Computed values

Sc3Zr3FeBi2 (space group P-62m, no. 189) | r²SCAN | density of states at the Fermi level with spin-orbit coupling 0.54 per eV per atom